Simulation summary

According to transition-state theory on optB88-vdW//r2SCAN+rVV10, the reaction O-H* + SiMe3(OMe) → O-SiMe3* + MeOH (SiMe3(OMe) = methoxytrimethylsilane) on amorphous SiO$_2$ with 4.1 OH/nm² (1.45 nm² supercell, gas pressure 10 Pa) (remark: not checked against measurements; one patch of a glass that a learned potential made; the slab has a lower form) has a Arrhenius activation energy of desorption of the gaseous product (250 °C) of 0.43 eV and a log10 of the rate constant of desorption of the gaseous product in s⁻¹ (250 °C) of 11.6.